First-principles data

Q: What does transition-state theory on r2SCAN+rVV10 (no better than guessing on published processes) give for the initial uptake of MoCl5 after the inhibitor (dimethylamino)trimethylsilane (100 Pa; a full layer wherever it stays) on bare Mo(110) versus 4H-SiC(0001), with one OH on each top Si atom (precursor supplied at 10 Pa) (remark: this method missed its lab check on sticking probabilities; first steps on ideal surfaces, not a film's selectivity; this approach missed its lab check on selectivity; uptake on Mo(110) may be too high; uptake on hydroxylated SiC may be too high)?
A: The log10 of the uptake rate on Mo(110) over that on hydroxylated SiC (250 °C) is 8.4, the log10 of the uptake rate on Mo(110) over that on hydroxylated SiC (400 °C) is 7.9 and the log10 of the uptake rate on Mo(110) over that on hydroxylated SiC (550 °C) is 7.6.